Calculated properties

DFT (r2SCAN) run on TlTaS3 (Pnma) finished: K0 = 34 GPa
hybrid DFT (HSE06) run on Y2SnI2 (P-3m1) finished: theoretical bandgap energy = 0.2 eV